Relaxed structures from a DFT study of Pd2Si (P-62m); Fe2P-type structure, in tension along [10-10]

They can include metastable forms, forms that only their symmetry keeps from distorting, and reference structures, such as a clean host or a free molecule. Many lattices were held, and may come from another functional.

The crystal (Pd2Si), relaxed in r2SCAN with its tensile strain held at 1% and its other strains free:
{"group": "Amm2", "cell": {"a": 3.479, "b": 11.329, "c": 6.456}, "sites": [["Pd", "2a", 0, 0, 0.7356], ["Pd", "2b", 0.5, 0, 0.3933], ["Pd", "4d", 0, 0.1327, 0.133], ["Pd", "4e", 0.5, 0.1957, 0.8009], ["Si", "2b", 0.5, 0, 0.0009], ["Si", "4d", 0, 0.1669, 0.5013]]}

The crystal (Pd2Si), relaxed in r2SCAN with its tensile strain held at 2.5% and its other strains free:
{"group": "Amm2", "cell": {"a": 3.449, "b": 11.498, "c": 6.432}, "sites": [["Pd", "2a", 0, 0, 0.736], ["Pd", "2b", 0.5, 0, 0.3924], ["Pd", "4d", 0, 0.1334, 0.1338], ["Pd", "4e", 0.5, 0.1946, 0.7981], ["Si", "2b", 0.5, 0, 0.0023], ["Si", "4d", 0, 0.1672, 0.5027]]}

The crystal (Pd2Si), relaxed in r2SCAN with its tensile strain held at 5% and its other strains free:
{"group": "Amm2", "cell": {"a": 3.393, "b": 11.778, "c": 6.411}, "sites": [["Pd", "2a", 0, 0, 0.7368], ["Pd", "2b", 0.5, 0, 0.3907], ["Pd", "4d", 0, 0.1349, 0.135], ["Pd", "4e", 0.5, 0.1931, 0.7946], ["Si", "2b", 0.5, 0, 0.0048], ["Si", "4d", 0, 0.1672, 0.5043]]}

The crystal (Pd2Si), relaxed in r2SCAN with its tensile strain held at 7.5% and its other strains free:
{"group": "Amm2", "cell": {"a": 3.315, "b": 12.058, "c": 6.433}, "sites": [["Pd", "2a", 0, 0, 0.7374], ["Pd", "2b", 0.5, 0, 0.3885], ["Pd", "4d", 0, 0.1369, 0.1363], ["Pd", "4e", 0.5, 0.1919, 0.7923], ["Si", "2b", 0.5, 0, 0.0077], ["Si", "4d", 0, 0.1667, 0.5045]]}

The crystal (Pd2Si), relaxed in r2SCAN with its tensile strain held at 10% and its other strains free:
{"group": "Amm2", "cell": {"a": 3.239, "b": 12.339, "c": 6.456}, "sites": [["Pd", "2a", 0, 0, 0.739], ["Pd", "2b", 0.5, 0, 0.3867], ["Pd", "4d", 0, 0.1387, 0.1374], ["Pd", "4e", 0.5, 0.191, 0.7902], ["Si", "2b", 0.5, 0, 0.0113], ["Si", "4d", 0, 0.166, 0.5039]]}

The crystal (Pd2Si), relaxed in r2SCAN with its tensile strain held at 12.5% and its other strains free:
{"group": "Amm2", "cell": {"a": 3.141, "b": 12.619, "c": 6.513}, "sites": [["Pd", "2a", 0, 0, 0.7414], ["Pd", "2b", 0.5, 0, 0.3856], ["Pd", "4d", 0, 0.1402, 0.1378], ["Pd", "4e", 0.5, 0.1909, 0.7886], ["Si", "2b", 0.5, 0, 0.0159], ["Si", "4d", 0, 0.1643, 0.5022]]}

The crystal (Pd2Si), relaxed in r2SCAN with its tensile strain held at 15% and its other strains free:
{"group": "Amm2", "cell": {"a": 3.064, "b": 12.9, "c": 6.547}, "sites": [["Pd", "2a", 0, 0, 0.7447], ["Pd", "2b", 0.5, 0, 0.3859], ["Pd", "4d", 0, 0.1407, 0.1375], ["Pd", "4e", 0.5, 0.1915, 0.7863], ["Si", "2b", 0.5, 0, 0.0209], ["Si", "4d", 0, 0.1625, 0.5005]]}

The crystal (Pd2Si), relaxed in r2SCAN with its tensile strain held at 17.5% and its other strains free:
{"group": "Amm2", "cell": {"a": 3.011, "b": 13.18, "c": 6.557}, "sites": [["Pd", "2a", 0, 0, 0.748], ["Pd", "2b", 0.5, 0, 0.3872], ["Pd", "4d", 0, 0.1401, 0.1366], ["Pd", "4e", 0.5, 0.193, 0.784], ["Si", "2b", 0.5, 0, 0.0254], ["Si", "4d", 0, 0.1607, 0.4991]]}

The crystal (Pd2Si), relaxed in r2SCAN with its tensile strain held at 20% and its other strains free:
{"group": "Amm2", "cell": {"a": 2.971, "b": 13.461, "c": 6.549}, "sites": [["Pd", "2a", 0, 0, 0.7501], ["Pd", "2b", 0.5, 0, 0.3886], ["Pd", "4d", 0, 0.1386, 0.1356], ["Pd", "4e", 0.5, 0.1954, 0.782], ["Si", "2b", 0.5, 0, 0.0288], ["Si", "4d", 0, 0.1581, 0.4987]]}

The crystal (Pd2Si), relaxed in r2SCAN with its tensile strain held at 22.5% and its other strains free:
{"group": "Amm2", "cell": {"a": 2.943, "b": 13.741, "c": 6.525}, "sites": [["Pd", "2a", 0, 0, 0.7513], ["Pd", "2b", 0.5, 0, 0.39], ["Pd", "4d", 0, 0.1367, 0.1344], ["Pd", "4e", 0.5, 0.1984, 0.78], ["Si", "2b", 0.5, 0, 0.0312], ["Si", "4d", 0, 0.1549, 0.4994]]}

The crystal (Pd2Si), relaxed in r2SCAN with its tensile strain held at 25% and its other strains free:
{"group": "Amm2", "cell": {"a": 2.921, "b": 14.022, "c": 6.498}, "sites": [["Pd", "2a", 0, 0, 0.7522], ["Pd", "2b", 0.5, 0, 0.3913], ["Pd", "4d", 0, 0.1348, 0.1333], ["Pd", "4e", 0.5, 0.2014, 0.7776], ["Si", "2b", 0.5, 0, 0.0333], ["Si", "4d", 0, 0.1515, 0.5007]]}

The crystal (Pd2Si), relaxed in r2SCAN with its tensile strain held at 27.5% and its other strains free:
{"group": "Amm2", "cell": {"a": 2.903, "b": 14.302, "c": 6.463}, "sites": [["Pd", "2a", 0, 0, 0.753], ["Pd", "2b", 0.5, 0, 0.3925], ["Pd", "4d", 0, 0.1331, 0.1322], ["Pd", "4e", 0.5, 0.2047, 0.7752], ["Si", "2b", 0.5, 0, 0.0351], ["Si", "4d", 0, 0.1487, 0.5023]]}

The crystal (Pd2Si), relaxed in r2SCAN with its tensile strain held at 30% and its other strains free:
{"group": "Amm2", "cell": {"a": 2.888, "b": 14.582, "c": 6.422}, "sites": [["Pd", "2a", 0, 0, 0.7533], ["Pd", "2b", 0.5, 0, 0.3934], ["Pd", "4d", 0, 0.1316, 0.1311], ["Pd", "4e", 0.5, 0.208, 0.7727], ["Si", "2b", 0.5, 0, 0.0364], ["Si", "4d", 0, 0.1462, 0.5047]]}

The crystal (Pd2Si), relaxed in r2SCAN with its tensile strain held at 32.5% and its other strains free:
{"group": "Amm2", "cell": {"a": 2.878, "b": 14.863, "c": 6.38}, "sites": [["Pd", "2a", 0, 0, 0.7537], ["Pd", "2b", 0.5, 0, 0.3944], ["Pd", "4d", 0, 0.1301, 0.1305], ["Pd", "4e", 0.5, 0.2108, 0.7694], ["Si", "2b", 0.5, 0, 0.0375], ["Si", "4d", 0, 0.144, 0.5073]]}

The crystal (Pd2Si), relaxed in r2SCAN with its tensile strain held at 35% and its other strains free:
{"group": "Amm2", "cell": {"a": 2.868, "b": 15.143, "c": 6.347}, "sites": [["Pd", "2a", 0, 0, 0.7545], ["Pd", "2b", 0.5, 0, 0.3955], ["Pd", "4d", 0, 0.129, 0.1307], ["Pd", "4e", 0.5, 0.2126, 0.7651], ["Si", "2b", 0.5, 0, 0.0389], ["Si", "4d", 0, 0.1416, 0.5098]]}

The crystal (Pd2Si), relaxed in r2SCAN with its tensile strain held at 37.5% and its other strains free:
{"group": "Amm2", "cell": {"a": 2.859, "b": 15.424, "c": 6.319}, "sites": [["Pd", "2a", 0, 0, 0.7554], ["Pd", "2b", 0.5, 0, 0.3964], ["Pd", "4d", 0, 0.128, 0.1316], ["Pd", "4e", 0.5, 0.214, 0.76], ["Si", "2b", 0.5, 0, 0.0404], ["Si", "4d", 0, 0.1394, 0.5123]]}

The crystal (Pd2Si), relaxed in r2SCAN with its tensile strain held at 40% and its other strains free:
{"group": "Amm2", "cell": {"a": 2.848, "b": 15.704, "c": 6.296}, "sites": [["Pd", "2a", 0, 0, 0.7565], ["Pd", "2b", 0.5, 0, 0.3977], ["Pd", "4d", 0, 0.127, 0.1327], ["Pd", "4e", 0.5, 0.2155, 0.7544], ["Si", "2b", 0.5, 0, 0.042], ["Si", "4d", 0, 0.1375, 0.5148]]}

The crystal (Pd2Si), relaxed in r2SCAN with its tensile strain held at 42.5% and its other strains free:
{"group": "Amm2", "cell": {"a": 2.837, "b": 15.985, "c": 6.279}, "sites": [["Pd", "2a", 0, 0, 0.758], ["Pd", "2b", 0.5, 0, 0.3992], ["Pd", "4d", 0, 0.126, 0.1344], ["Pd", "4e", 0.5, 0.2163, 0.7479], ["Si", "2b", 0.5, 0, 0.044], ["Si", "4d", 0, 0.1357, 0.517]]}

The crystal (Pd2Si), relaxed in r2SCAN with its tensile strain held at 45% and its other strains free:
{"group": "Amm2", "cell": {"a": 2.826, "b": 16.265, "c": 6.268}, "sites": [["Pd", "2a", 0, 0, 0.7595], ["Pd", "2b", 0.5, 0, 0.4009], ["Pd", "4d", 0, 0.125, 0.1366], ["Pd", "4e", 0.5, 0.2171, 0.741], ["Si", "2b", 0.5, 0, 0.046], ["Si", "4d", 0, 0.1339, 0.5193]]}

The crystal (Pd2Si), relaxed in r2SCAN with its tensile strain held at 47.5% and its other strains free:
{"group": "Amm2", "cell": {"a": 2.817, "b": 16.545, "c": 6.265}, "sites": [["Pd", "2a", 0, 0, 0.7616], ["Pd", "2b", 0.5, 0, 0.4027], ["Pd", "4d", 0, 0.1238, 0.1392], ["Pd", "4e", 0.5, 0.2175, 0.733], ["Si", "2b", 0.5, 0, 0.0485], ["Si", "4d", 0, 0.132, 0.5214]]}

The crystal (Pd2Si), relaxed in r2SCAN with its tensile strain held at 52.5% and its other strains free:
{"group": "Amm2", "cell": {"a": 2.8, "b": 17.106, "c": 6.301}, "sites": [["Pd", "2a", 0, 0, 0.7682], ["Pd", "2b", 0.5, 0, 0.4101], ["Pd", "4d", 0, 0.1204, 0.1505], ["Pd", "4e", 0.5, 0.2203, 0.7035], ["Si", "2b", 0.5, 0, 0.056], ["Si", "4d", 0, 0.1275, 0.5289]]}

The crystal (Pd2Si), relaxed in r2SCAN with its tensile strain held at 55% and its other strains free:
{"group": "Amm2", "cell": {"a": 2.789, "b": 17.387, "c": 6.341}, "sites": [["Pd", "2a", 0, 0, 0.7733], ["Pd", "2b", 0.5, 0, 0.4148], ["Pd", "4d", 0, 0.1185, 0.1589], ["Pd", "4e", 0.5, 0.2222, 0.6826], ["Si", "2b", 0.5, 0, 0.0617], ["Si", "4d", 0, 0.1252, 0.5337]]}

The crystal (Pd2Si), relaxed in r2SCAN with its tensile strain held at 50% and its other strains free:
{"group": "Amm2", "cell": {"a": 2.808, "b": 16.826, "c": 6.273}, "sites": [["Pd", "2a", 0, 0, 0.764], ["Pd", "2b", 0.5, 0, 0.4053], ["Pd", "4d", 0, 0.1224, 0.1434], ["Pd", "4e", 0.5, 0.2184, 0.7221], ["Si", "2b", 0.5, 0, 0.0513], ["Si", "4d", 0, 0.13, 0.5242]]}

The crystal (Pd2Si), relaxed in PBEsol with its tensile strain held at 1% and its other strains free:
{"group": "Amm2", "cell": {"a": 3.425, "b": 11.316, "c": 6.456}, "sites": [["Pd", "2a", 0, 0, 0.7346], ["Pd", "2b", 0.5, 0, 0.3927], ["Pd", "4d", 0, 0.1331, 0.1331], ["Pd", "4e", 0.5, 0.1959, 0.8019], ["Si", "2b", 0.5, 0, 0.0008], ["Si", "4d", 0, 0.1669, 0.5009]]}

The crystal (Pd2Si), relaxed in PBEsol with its tensile strain held at 2.5% and its other strains free:
{"group": "Amm2", "cell": {"a": 3.392, "b": 11.484, "c": 6.44}, "sites": [["Pd", "2a", 0, 0, 0.7346], ["Pd", "2b", 0.5, 0, 0.3916], ["Pd", "4d", 0, 0.1339, 0.1339], ["Pd", "4e", 0.5, 0.1949, 0.7999], ["Si", "2b", 0.5, 0, 0.0021], ["Si", "4d", 0, 0.1671, 0.502]]}

The crystal (Pd2Si), relaxed in PBEsol with its tensile strain held at 5% and its other strains free:
{"group": "Amm2", "cell": {"a": 3.309, "b": 11.764, "c": 6.458}, "sites": [["Pd", "2a", 0, 0, 0.734], ["Pd", "2b", 0.5, 0, 0.3888], ["Pd", "4d", 0, 0.1359, 0.1354], ["Pd", "4e", 0.5, 0.1933, 0.7981], ["Si", "2b", 0.5, 0, 0.0046], ["Si", "4d", 0, 0.1669, 0.5028]]}

The crystal (Pd2Si), relaxed in PBEsol with its tensile strain held at 7.5% and its other strains free:
{"group": "Amm2", "cell": {"a": 3.235, "b": 12.044, "c": 6.474}, "sites": [["Pd", "2a", 0, 0, 0.7339], ["Pd", "2b", 0.5, 0, 0.3861], ["Pd", "4d", 0, 0.138, 0.1369], ["Pd", "4e", 0.5, 0.1919, 0.7963], ["Si", "2b", 0.5, 0, 0.0072], ["Si", "4d", 0, 0.1665, 0.5031]]}

The crystal (Pd2Si), relaxed in PBEsol with its tensile strain held at 10% and its other strains free:
{"group": "Amm2", "cell": {"a": 3.143, "b": 12.324, "c": 6.519}, "sites": [["Pd", "2a", 0, 0, 0.7348], ["Pd", "2b", 0.5, 0, 0.3838], ["Pd", "4d", 0, 0.1402, 0.1381], ["Pd", "4e", 0.5, 0.1909, 0.7948], ["Si", "2b", 0.5, 0, 0.011], ["Si", "4d", 0, 0.1656, 0.5023]]}

The crystal (Pd2Si), relaxed in PBEsol with its tensile strain held at 12.5% and its other strains free:
{"group": "Amm2", "cell": {"a": 3.068, "b": 12.604, "c": 6.547}, "sites": [["Pd", "2a", 0, 0, 0.737], ["Pd", "2b", 0.5, 0, 0.3828], ["Pd", "4d", 0, 0.1415, 0.1385], ["Pd", "4e", 0.5, 0.1906, 0.7928], ["Si", "2b", 0.5, 0, 0.0151], ["Si", "4d", 0, 0.1644, 0.5012]]}

The crystal (Pd2Si), relaxed in PBEsol with its tensile strain held at 15% and its other strains free:
{"group": "Amm2", "cell": {"a": 3.006, "b": 12.884, "c": 6.562}, "sites": [["Pd", "2a", 0, 0, 0.7405], ["Pd", "2b", 0.5, 0, 0.3836], ["Pd", "4d", 0, 0.1417, 0.138], ["Pd", "4e", 0.5, 0.1912, 0.7901], ["Si", "2b", 0.5, 0, 0.0199], ["Si", "4d", 0, 0.163, 0.4999]]}

The crystal (Pd2Si), relaxed in PBEsol with its tensile strain held at 17.5% and its other strains free:
{"group": "Amm2", "cell": {"a": 2.963, "b": 13.165, "c": 6.558}, "sites": [["Pd", "2a", 0, 0, 0.7435], ["Pd", "2b", 0.5, 0, 0.3848], ["Pd", "4d", 0, 0.141, 0.1371], ["Pd", "4e", 0.5, 0.1927, 0.7879], ["Si", "2b", 0.5, 0, 0.0239], ["Si", "4d", 0, 0.1614, 0.4988]]}

The crystal (Pd2Si), relaxed in PBEsol with its tensile strain held at 20% and its other strains free:
{"group": "Amm2", "cell": {"a": 2.926, "b": 13.445, "c": 6.544}, "sites": [["Pd", "2a", 0, 0, 0.7461], ["Pd", "2b", 0.5, 0, 0.3864], ["Pd", "4d", 0, 0.1396, 0.1358], ["Pd", "4e", 0.5, 0.1951, 0.7859], ["Si", "2b", 0.5, 0, 0.0274], ["Si", "4d", 0, 0.1591, 0.4983]]}

The crystal (Pd2Si), relaxed in PBEsol with its tensile strain held at 22.5% and its other strains free:
{"group": "Amm2", "cell": {"a": 2.899, "b": 13.725, "c": 6.517}, "sites": [["Pd", "2a", 0, 0, 0.7477], ["Pd", "2b", 0.5, 0, 0.3879], ["Pd", "4d", 0, 0.1378, 0.1343], ["Pd", "4e", 0.5, 0.1983, 0.7842], ["Si", "2b", 0.5, 0, 0.0301], ["Si", "4d", 0, 0.1562, 0.4987]]}

The crystal (Pd2Si), relaxed in PBEsol with its tensile strain held at 25% and its other strains free:
{"group": "Amm2", "cell": {"a": 2.881, "b": 14.005, "c": 6.479}, "sites": [["Pd", "2a", 0, 0, 0.7486], ["Pd", "2b", 0.5, 0, 0.3893], ["Pd", "4d", 0, 0.1356, 0.1325], ["Pd", "4e", 0.5, 0.2021, 0.7825], ["Si", "2b", 0.5, 0, 0.032], ["Si", "4d", 0, 0.1529, 0.5]]}

The crystal (Pd2Si), relaxed in PBEsol with its tensile strain held at 27.5% and its other strains free:
{"group": "Amm2", "cell": {"a": 2.866, "b": 14.285, "c": 6.435}, "sites": [["Pd", "2a", 0, 0, 0.7494], ["Pd", "2b", 0.5, 0, 0.3904], ["Pd", "4d", 0, 0.1339, 0.1308], ["Pd", "4e", 0.5, 0.2058, 0.7808], ["Si", "2b", 0.5, 0, 0.0335], ["Si", "4d", 0, 0.1504, 0.5017]]}

The crystal (Pd2Si), relaxed in PBEsol with its tensile strain held at 30% and its other strains free:
{"group": "Amm2", "cell": {"a": 2.854, "b": 14.565, "c": 6.385}, "sites": [["Pd", "2a", 0, 0, 0.7495], ["Pd", "2b", 0.5, 0, 0.391], ["Pd", "4d", 0, 0.1322, 0.129], ["Pd", "4e", 0.5, 0.2097, 0.7795], ["Si", "2b", 0.5, 0, 0.0345], ["Si", "4d", 0, 0.1482, 0.504]]}

The crystal (Pd2Si), relaxed in PBEsol with its tensile strain held at 32.5% and its other strains free:
{"group": "Amm2", "cell": {"a": 2.845, "b": 14.845, "c": 6.333}, "sites": [["Pd", "2a", 0, 0, 0.7494], ["Pd", "2b", 0.5, 0, 0.3918], ["Pd", "4d", 0, 0.1305, 0.1273], ["Pd", "4e", 0.5, 0.2134, 0.7778], ["Si", "2b", 0.5, 0, 0.035], ["Si", "4d", 0, 0.1466, 0.5067]]}

The crystal (Pd2Si), relaxed in PBEsol with its tensile strain held at 35% and its other strains free:
{"group": "Amm2", "cell": {"a": 2.834, "b": 15.125, "c": 6.288}, "sites": [["Pd", "2a", 0, 0, 0.7496], ["Pd", "2b", 0.5, 0, 0.3925], ["Pd", "4d", 0, 0.1292, 0.1262], ["Pd", "4e", 0.5, 0.2162, 0.7755], ["Si", "2b", 0.5, 0, 0.0358], ["Si", "4d", 0, 0.1451, 0.5093]]}

The crystal (Pd2Si), relaxed in PBEsol with its tensile strain held at 37.5% and its other strains free:
{"group": "Amm2", "cell": {"a": 2.825, "b": 15.405, "c": 6.248}, "sites": [["Pd", "2a", 0, 0, 0.7501], ["Pd", "2b", 0.5, 0, 0.393], ["Pd", "4d", 0, 0.1283, 0.1262], ["Pd", "4e", 0.5, 0.2181, 0.7723], ["Si", "2b", 0.5, 0, 0.0367], ["Si", "4d", 0, 0.1433, 0.5117]]}

The crystal (Pd2Si), relaxed in PBEsol with its tensile strain held at 40% and its other strains free:
{"group": "Amm2", "cell": {"a": 2.815, "b": 15.685, "c": 6.211}, "sites": [["Pd", "2a", 0, 0, 0.7508], ["Pd", "2b", 0.5, 0, 0.3939], ["Pd", "4d", 0, 0.1272, 0.126], ["Pd", "4e", 0.5, 0.22, 0.7684], ["Si", "2b", 0.5, 0, 0.0379], ["Si", "4d", 0, 0.142, 0.5143]]}

The crystal (Pd2Si), relaxed in PBEsol with its tensile strain held at 42.5% and its other strains free:
{"group": "Amm2", "cell": {"a": 2.804, "b": 15.966, "c": 6.185}, "sites": [["Pd", "2a", 0, 0, 0.7514], ["Pd", "2b", 0.5, 0, 0.3951], ["Pd", "4d", 0, 0.1266, 0.1268], ["Pd", "4e", 0.5, 0.2209, 0.7638], ["Si", "2b", 0.5, 0, 0.0393], ["Si", "4d", 0, 0.1408, 0.5165]]}

The crystal (Pd2Si), relaxed in PBEsol with its tensile strain held at 45% and its other strains free:
{"group": "Amm2", "cell": {"a": 2.796, "b": 16.246, "c": 6.165}, "sites": [["Pd", "2a", 0, 0, 0.7527], ["Pd", "2b", 0.5, 0, 0.3965], ["Pd", "4d", 0, 0.1258, 0.1281], ["Pd", "4e", 0.5, 0.2213, 0.7581], ["Si", "2b", 0.5, 0, 0.0409], ["Si", "4d", 0, 0.1388, 0.5187]]}

The crystal (Pd2Si), relaxed in PBEsol with its tensile strain held at 47.5% and its other strains free:
{"group": "Amm2", "cell": {"a": 2.787, "b": 16.526, "c": 6.154}, "sites": [["Pd", "2a", 0, 0, 0.7547], ["Pd", "2b", 0.5, 0, 0.3981], ["Pd", "4d", 0, 0.1251, 0.1299], ["Pd", "4e", 0.5, 0.2211, 0.7514], ["Si", "2b", 0.5, 0, 0.0433], ["Si", "4d", 0, 0.1371, 0.5207]]}

The crystal (Pd2Si), relaxed in PBEsol with its tensile strain held at 50% and its other strains free:
{"group": "Amm2", "cell": {"a": 2.779, "b": 16.806, "c": 6.153}, "sites": [["Pd", "2a", 0, 0, 0.7566], ["Pd", "2b", 0.5, 0, 0.3999], ["Pd", "4d", 0, 0.1243, 0.1327], ["Pd", "4e", 0.5, 0.2205, 0.7434], ["Si", "2b", 0.5, 0, 0.0457], ["Si", "4d", 0, 0.1348, 0.5227]]}

The crystal (Pd2Si), relaxed in PBEsol with its tensile strain held at 55% and its other strains free:
{"group": "Amm2", "cell": {"a": 2.766, "b": 17.366, "c": 6.171}, "sites": [["Pd", "2a", 0, 0, 0.7615], ["Pd", "2b", 0.5, 0, 0.4048], ["Pd", "4d", 0, 0.1216, 0.1405], ["Pd", "4e", 0.5, 0.2194, 0.7232], ["Si", "2b", 0.5, 0, 0.051], ["Si", "4d", 0, 0.1299, 0.5276]]}

The crystal (Pd2Si), relaxed in PBEsol with its tensile strain held at 57.5% and its other strains free:
{"group": "Amm2", "cell": {"a": 2.742, "b": 17.646, "c": 6.372}, "sites": [["Pd", "2a", 0, 0, 0.7875], ["Pd", "2b", 0.5, 0, 0.431], ["Pd", "4d", 0, 0.117, 0.1817], ["Pd", "4e", 0.5, 0.2322, 0.6146], ["Si", "2b", 0.5, 0, 0.0785], ["Si", "4d", 0, 0.1231, 0.5552]]}

The crystal (Pd2Si), relaxed in PBEsol with its tensile strain held at 56.25% and its other strains free:
{"group": "Amm2", "cell": {"a": 2.744, "b": 17.506, "c": 6.37}, "sites": [["Pd", "2a", 0, 0, 0.7852], ["Pd", "2b", 0.5, 0, 0.4285], ["Pd", "4d", 0, 0.1176, 0.1802], ["Pd", "4e", 0.5, 0.2328, 0.6219], ["Si", "2b", 0.5, 0, 0.0758], ["Si", "4d", 0, 0.1236, 0.5532]]}

The crystal (Pd2Si), relaxed in PBEsol with its tensile strain held at 55% and its other strains free:
{"group": "Amm2", "cell": {"a": 2.748, "b": 17.366, "c": 6.385}, "sites": [["Pd", "2a", 0, 0, 0.7862], ["Pd", "2b", 0.5, 0, 0.4296], ["Pd", "4d", 0, 0.1175, 0.18], ["Pd", "4e", 0.5, 0.2331, 0.6206], ["Si", "2b", 0.5, 0, 0.0765], ["Si", "4d", 0, 0.1236, 0.5532]]}

The crystal (Pd2Si), relaxed in PBEsol with its tensile strain held at 53.75% and its other strains free:
{"group": "Amm2", "cell": {"a": 2.768, "b": 17.226, "c": 6.18}, "sites": [["Pd", "2a", 0, 0, 0.7619], ["Pd", "2b", 0.5, 0, 0.4051], ["Pd", "4d", 0, 0.122, 0.1411], ["Pd", "4e", 0.5, 0.2208, 0.7222], ["Si", "2b", 0.5, 0, 0.0513], ["Si", "4d", 0, 0.1306, 0.5276]]}

The crystal (Pd2Si), relaxed in PBEsol with its tensile strain held at 52.5% and its other strains free:
{"group": "Amm2", "cell": {"a": 2.771, "b": 17.086, "c": 6.169}, "sites": [["Pd", "2a", 0, 0, 0.7601], ["Pd", "2b", 0.5, 0, 0.4033], ["Pd", "4d", 0, 0.1229, 0.138], ["Pd", "4e", 0.5, 0.2206, 0.7299], ["Si", "2b", 0.5, 0, 0.0494], ["Si", "4d", 0, 0.132, 0.5258]]}

The crystal (Pd2Si), relaxed in RPBE with its tensile strain held at 1% and its other strains free:
{"group": "Amm2", "cell": {"a": 3.523, "b": 11.493, "c": 6.551}, "sites": [["Pd", "2a", 0, 0, 0.7355], ["Pd", "2b", 0.5, 0, 0.3935], ["Pd", "4d", 0, 0.1328, 0.133], ["Pd", "4e", 0.5, 0.196, 0.8009], ["Si", "2b", 0.5, 0, 0.0009], ["Si", "4d", 0, 0.1669, 0.5012]]}

The crystal (Pd2Si), relaxed in RPBE with its tensile strain held at 2.5% and its other strains free:
{"group": "Amm2", "cell": {"a": 3.494, "b": 11.663, "c": 6.525}, "sites": [["Pd", "2a", 0, 0, 0.7363], ["Pd", "2b", 0.5, 0, 0.3927], ["Pd", "4d", 0, 0.1334, 0.1338], ["Pd", "4e", 0.5, 0.1948, 0.7977], ["Si", "2b", 0.5, 0, 0.0024], ["Si", "4d", 0, 0.1671, 0.5027]]}

The crystal (Pd2Si), relaxed in RPBE with its tensile strain held at 5% and its other strains free:
{"group": "Amm2", "cell": {"a": 3.434, "b": 11.948, "c": 6.509}, "sites": [["Pd", "2a", 0, 0, 0.7372], ["Pd", "2b", 0.5, 0, 0.3909], ["Pd", "4d", 0, 0.135, 0.1351], ["Pd", "4e", 0.5, 0.1933, 0.7942], ["Si", "2b", 0.5, 0, 0.0052], ["Si", "4d", 0, 0.1671, 0.5041]]}

The crystal (Pd2Si), relaxed in RPBE with its tensile strain held at 7.5% and its other strains free:
{"group": "Amm2", "cell": {"a": 3.36, "b": 12.232, "c": 6.524}, "sites": [["Pd", "2a", 0, 0, 0.7384], ["Pd", "2b", 0.5, 0, 0.3889], ["Pd", "4d", 0, 0.1368, 0.1364], ["Pd", "4e", 0.5, 0.192, 0.7914], ["Si", "2b", 0.5, 0, 0.0082], ["Si", "4d", 0, 0.1665, 0.5044]]}

The crystal (Pd2Si), relaxed in RPBE with its tensile strain held at 10% and its other strains free:
{"group": "Amm2", "cell": {"a": 3.285, "b": 12.517, "c": 6.548}, "sites": [["Pd", "2a", 0, 0, 0.7401], ["Pd", "2b", 0.5, 0, 0.3872], ["Pd", "4d", 0, 0.1386, 0.1375], ["Pd", "4e", 0.5, 0.1911, 0.7892], ["Si", "2b", 0.5, 0, 0.0118], ["Si", "4d", 0, 0.1658, 0.5038]]}

The crystal (Pd2Si), relaxed in RPBE with its tensile strain held at 12.5% and its other strains free:
{"group": "Amm2", "cell": {"a": 3.193, "b": 12.801, "c": 6.596}, "sites": [["Pd", "2a", 0, 0, 0.7429], ["Pd", "2b", 0.5, 0, 0.3863], ["Pd", "4d", 0, 0.1399, 0.138], ["Pd", "4e", 0.5, 0.1909, 0.787], ["Si", "2b", 0.5, 0, 0.0165], ["Si", "4d", 0, 0.1643, 0.5022]]}

The crystal (Pd2Si), relaxed in RPBE with its tensile strain held at 15% and its other strains free:
{"group": "Amm2", "cell": {"a": 3.119, "b": 13.086, "c": 6.627}, "sites": [["Pd", "2a", 0, 0, 0.7465], ["Pd", "2b", 0.5, 0, 0.3868], ["Pd", "4d", 0, 0.1404, 0.1376], ["Pd", "4e", 0.5, 0.1914, 0.7844], ["Si", "2b", 0.5, 0, 0.0217], ["Si", "4d", 0, 0.1626, 0.5004]]}

The crystal (Pd2Si), relaxed in RPBE with its tensile strain held at 17.5% and its other strains free:
{"group": "Amm2", "cell": {"a": 3.066, "b": 13.37, "c": 6.637}, "sites": [["Pd", "2a", 0, 0, 0.7491], ["Pd", "2b", 0.5, 0, 0.3877], ["Pd", "4d", 0, 0.1397, 0.1372], ["Pd", "4e", 0.5, 0.1927, 0.7822], ["Si", "2b", 0.5, 0, 0.0257], ["Si", "4d", 0, 0.1603, 0.4994]]}

The crystal (Pd2Si), relaxed in RPBE with its tensile strain held at 20% and its other strains free:
{"group": "Amm2", "cell": {"a": 3.026, "b": 13.654, "c": 6.631}, "sites": [["Pd", "2a", 0, 0, 0.7513], ["Pd", "2b", 0.5, 0, 0.389], ["Pd", "4d", 0, 0.1383, 0.1363], ["Pd", "4e", 0.5, 0.1949, 0.78], ["Si", "2b", 0.5, 0, 0.0291], ["Si", "4d", 0, 0.1575, 0.499]]}

The crystal (Pd2Si), relaxed in RPBE with its tensile strain held at 22.5% and its other strains free:
{"group": "Amm2", "cell": {"a": 2.996, "b": 13.939, "c": 6.613}, "sites": [["Pd", "2a", 0, 0, 0.753], ["Pd", "2b", 0.5, 0, 0.3907], ["Pd", "4d", 0, 0.1365, 0.1353], ["Pd", "4e", 0.5, 0.1975, 0.7776], ["Si", "2b", 0.5, 0, 0.032], ["Si", "4d", 0, 0.1543, 0.4993]]}

The crystal (Pd2Si), relaxed in RPBE with its tensile strain held at 25% and its other strains free:
{"group": "Amm2", "cell": {"a": 2.973, "b": 14.223, "c": 6.587}, "sites": [["Pd", "2a", 0, 0, 0.7543], ["Pd", "2b", 0.5, 0, 0.3919], ["Pd", "4d", 0, 0.1348, 0.1344], ["Pd", "4e", 0.5, 0.2002, 0.775], ["Si", "2b", 0.5, 0, 0.0343], ["Si", "4d", 0, 0.1511, 0.5004]]}

The crystal (Pd2Si), relaxed in RPBE with its tensile strain held at 27.5% and its other strains free:
{"group": "Amm2", "cell": {"a": 2.954, "b": 14.508, "c": 6.556}, "sites": [["Pd", "2a", 0, 0, 0.7547], ["Pd", "2b", 0.5, 0, 0.393], ["Pd", "4d", 0, 0.1331, 0.1336], ["Pd", "4e", 0.5, 0.2031, 0.7725], ["Si", "2b", 0.5, 0, 0.0359], ["Si", "4d", 0, 0.148, 0.502]]}
